DFT results

ZrSiC2 (space group #156), P3m1 atomic arrangement with 38% mixed pairs | LDA (remark: doubtful: it includes the strain energy of another functional's geometry) | relative energy vs. P63mc ordering: -38.88 meV atom⁻¹
ordered Hg0.5Mg0.5Se (space group #156), P3m1 atomic arrangement with 12% mixed pairs | PBE (remark: doubtful: it includes the strain energy of another functional's geometry) | relative energy vs. P63mc ordering: -10.34 meV atom⁻¹
Zn2SSe (space group P3m1), P3m1 order with 38% unlike pairs | PBE | relative energy vs. P63mc ordering: -0.121 meV atom⁻¹
ordered Sn0.5Si0.5C (space group #156), P3m1 atomic arrangement with 38% mixed pairs | PBEsol+D3 (remark: doubtful: it includes the strain energy of another functional's geometry) | relative energy vs. P63mc ordering: 8.917 meV atom⁻¹